Calculations on a monoclinic Al2CrC2(30-1) slab (C2) with DFT (r2SCAN) yield a work function of 3.99 eV.
With r²SCAN+rVV10, we obtain for VS (Pmmn) a largest atomic moment of 2.31 μB, a magnetisation of 0.00 T and a lead of parallel spins over the best other order of -263 meV per magnetic atom.
With DFT (r2SCAN), we obtain for orthorhombic Ni4YGe (Cmmm) an energy of formation of -0.48 eV/atom.
Calculations on the (010) surface of NiCu16ZnGe6 (Pm) (no spin) with DFT (r2SCAN) yield a surface energy of 1.07 J/m2.
Calculations on orthorhombic Os2FeMn (Cmcm) with DFT (r2SCAN) yield a net moment of 0.02 μB/atom.
With DFT (r2SCAN), we obtain for monoclinic CuLi13K2Si4O16 (C2/m) a net moment of 0.00 μB/atom.
With RPBE, we obtain for a tetragonal AlGaSb2(112) slab (P-4m2) an adsorption energy of N by RPBE of 0.67 eV.
With DFT (r2SCAN), we obtain for Rb2CdO2 (P-62m) a net moment of 0.00 μB/atom.
With DFT (r2SCAN), we obtain for rhombohedral CeIn7B8O24 (R-3) a density of 5.41 g/cm³, an energy above competing phases of 16 meV/atom and a cohesive energy of 5.86 eV/atom.
Calculations on orthorhombic Sn2RbCsI6 (Pmc21) with r²SCAN+rVV10 yield a density of 4.56 g/cm³, an energy above competing phases of 17 meV/atom and a cohesive energy of 2.76 eV/atom.
With DFT (r2SCAN), we obtain for an orthorhombic Lu2Ca3Ge5(120) slab (Pbcm) a work function of 2.81 eV.
Calculations on a neutral Zn vacancy in Mg2Zn16P6Se9 (C222) (Zn-rich) with r²SCAN+rVV10 yield a defect formation energy of 1.27 eV.
Calculations on Y4MgGaSi2 (I4/mcm) with DFT (r2SCAN) (remark: the magnetic order is undecided) yield a net moment of 0.06 μB/atom.
With DFT-PBEsol, we obtain for monoclinic Cu49Ni2Ge6 (Cm) a bulk modulus of 160 GPa.
Calculations on the (310) surface of Zr8C5O4 (Immm) with DFT (r2SCAN) yield a surface energy of 1.48 J/m2.
Calculations on orthorhombic Sn2CdRb2S4 (Iba2) with DFT (r2SCAN) yield a volume of 31.5 Å³/atom.